Calculated properties

[r2SCAN meta-GGA] Ga₄GeSiS₂ [I4̄]: formation enthalpy = -0.36 eV per atom